[rev-vdW-DF2 with HSE06 band edges] zinc-blende indium(III) antimonide (F-43m), interstitial palladium (Pdᵢ), μ_i = μ_i(pure element) for every species (remark: an unsure finite-size correction; a lower state may be missing; not checked against measurements): formation energy with the Fermi level at midgap = 0.47 eV, ground-state defect charge for E_F − E_V = E_g/2 = 0.00 e
[r²SCAN+rVV10 with HSE06 band edges] BiSbTe₃ (P2/m), hafnium incorporated on the antimony sublattice (HfSb), chemically ordered alloy, elemental reservoirs (Δμ_i = 0 for all species) (remark: an unsure finite-size correction; not checked against measurements): formation energy with the Fermi level at midgap = -2.00 eV, ground-state defect charge for E_F − E_V = E_g/2 = 1 e
[HSE06 hybrid DFT] rhombohedral barium metatitanate (#160), K substitutional on Ti, with the pure elements as reservoirs (remark: a hybrid suits this metal reservoir poorly; not checked against measurements): formation energy with the Fermi level at midgap = 8.77 eV, ground-state defect charge for E_F − E_V = E_g/2 = -3 e, formation energy E_f of the defect with charge -1 for a Fermi level at the top of the valence band = 12.12 eV, formation energy E_f of the defect with charge -3 for a Fermi level at the top of the valence band = 15.01 eV
[rev-vdW-DF2 with HSE06 band edges] Y₃Al₅O₁₂ garnet, bismuth incorporated on the yttrium sublattice (BiY), μ_i = μ_i(pure element) for every species (remark: not checked against measurements): formation energy with the Fermi level at midgap = 6.70 eV, ground-state defect charge for E_F − E_V = E_g/2 = 0.00 e
[r²SCAN with HSE06 band edges] silicon carbodiimide nitride (Aea2), ruthenium incorporated on the silicon sublattice (RuSi), μ_i = μ_i(pure element) for every species (remark: not checked against measurements): formation energy with the Fermi level at midgap = 6.36 eV, ground-state defect charge for E_F − E_V = E_g/2 = 0.00 e
[rev-vdW-DF2 with HSE06 band edges] cubic cadmium telluride, nickel incorporated on the cadmium sublattice (NiCd), μ_i = μ_i(pure element) for every species (remark: not checked against measurements): formation energy with the Fermi level at midgap = 1.51 eV, ground-state defect charge for E_F − E_V = E_g/2 = 0.00 e
[r²SCAN with HSE06 band edges] ordered Hf₀.₅Zr₀.₅O₂ (P2₁), interstitial chromium (Crᵢ), chemically ordered alloy, elemental reservoirs (Δμ_i = 0 for all species) (remark: a lower state may be missing; not checked against measurements): formation energy with the Fermi level at midgap = 1.61 eV, ground-state defect charge for E_F − E_V = E_g/2 = 3 e
[r²SCAN+rVV10 with HSE06 band edges] ordered Mg₀.₇₅Cd₀.₂₅Te (P-43m), tantalum incorporated on the cadmium sublattice (TaCd), chemically ordered alloy, elemental reservoirs (Δμ_i = 0 for all species) (remark: not checked against measurements): formation energy with the Fermi level at midgap = 2.80 eV, ground-state defect charge for E_F − E_V = E_g/2 = 1 e
[HSE06 hybrid DFT] luzonite-type Ga₀.₇₅Al₀.₂₅As, iodine incorporated on the arsenic sublattice (IAs), chemically ordered alloy, elemental reservoirs (Δμ_i = 0 for all species) (remark: not checked against measurements): formation energy with the Fermi level at midgap = 1.82 eV, ground-state defect charge for E_F − E_V = E_g/2 = 2 e, formation energy E_f of the defect with charge +2 for a Fermi level at the top of the valence band = 0.15 eV, formation energy E_f of the defect with charge 0 for a Fermi level at the top of the valence band = 3.04 eV
[HSE06 hybrid DFT] ordered PbZr₀.₅Ti₀.₅O₃ (R3m), gadolinium incorporated on the lead sublattice (GdPb), Wyckoff 3a site with 9 O neighbours, mean distance 2.77 Å, chemical potentials set to the elemental phases (remark: the guest's 4f shell is frozen; not checked against measurements): formation energy with the Fermi level at midgap = -5.63 eV, ground-state defect charge for E_F − E_V = E_g/2 = 1 e, formation energy E_f of the defect with charge +1 for a Fermi level at the top of the valence band = -7.59 eV
[rev-vdW-DF2 with HSE06 band edges] cubic Dy2O3 (Ia-3), Ni substituting for Dy, Wyckoff 8a site with 6 O neighbours, mean distance 2.28 Å, chemical potentials set to the elemental phases (remark: the guest's 4f shell is frozen; not checked against measurements): formation energy with the Fermi level at midgap = 8.22 eV, ground-state defect charge for E_F − E_V = E_g/2 = -1 e
[r²SCAN with HSE06 band edges] ordered In₀.₁₂₅Al₀.₈₇₅N (Cm), scandium incorporated on the aluminum sublattice (ScAl), ordered alloy, Wyckoff position 2a, coordinated by 4 N at an average distance of 1.91 Å, chemical potentials referenced to the elemental phases (remark: not checked against measurements): formation energy with the Fermi level at midgap = -0.18 eV, ground-state defect charge for E_F − E_V = E_g/2 = 0.00 e
[rev-vdW-DF2 with HSE06 band edges] ordered Ga₀.₂₅Al₀.₇₅P (P-43m), nickel incorporated on the gallium sublattice (NiGa), chemically ordered alloy, elemental reservoirs (Δμ_i = 0 for all species) (remark: not checked against measurements): formation energy with the Fermi level at midgap = 1.97 eV, ground-state defect charge for E_F − E_V = E_g/2 = -1 e
[HSE06 hybrid DFT] hexagonal molybdenum ditelluride, scandium incorporated on the molybdenum sublattice (ScMo), μ_i = μ_i(pure element) for every species (remark: a hybrid suits this metal reservoir poorly; not checked against measurements): formation energy with the Fermi level at midgap = -0.99 eV, ground-state defect charge for E_F − E_V = E_g/2 = -1 e, formation energy E_f of the defect with charge 0 for a Fermi level at the top of the valence band = -0.79 eV, formation energy E_f of the defect with charge -1 for a Fermi level at the top of the valence band = -0.38 eV, formation energy E_f of the defect with charge -2 for a Fermi level at the top of the valence band = 0.39 eV, formation energy E_f of the defect with charge -3 for a Fermi level at the top of the valence band = 1.60 eV
[rev-vdW-DF2 with HSE06 band edges] rhombohedral bismuth triselenide (R-3m), interstitial tantalum (Taᵢ), μ_i = μ_i(pure element) for every species (remark: a lower state may be missing; an unsure finite-size correction; not checked against measurements): formation energy with the Fermi level at midgap = 0.02 eV, ground-state defect charge for E_F − E_V = E_g/2 = 5 e
[HSE06 hybrid DFT] normal spinel magnesium aluminum oxide, interstitial potassium (Kᵢ), μ_i = μ_i(pure element) for every species (remark: a lower state may be missing; not checked against measurements): formation energy with the Fermi level at midgap = 5.87 eV, ground-state defect charge for E_F − E_V = E_g/2 = 1 e, formation energy E_f of the defect with charge +1 for a Fermi level at the top of the valence band = 2.28 eV